Calculated properties

compound	space group	case	theory	result
(110)-oriented GaPdZr2 surface	P4/mmm	4.3 Å thick layer	WC	electronic density of states near the Fermi level (within about 0.2 eV) 1.610 states/eV per atom
NbOBr2	C2	sheet, 1 layer	HSE06+D3	cleavage energy 0.2 J m-2
ScInN2	Pmc21	(010) surface, 12.2 Å film	DFT-HSE06	ionization potential (IP) 5.7 eV
MoPtPd	Imm2	(110) surface, 11.2 Å film	DFT-HSE06	electron work function 5.2 eV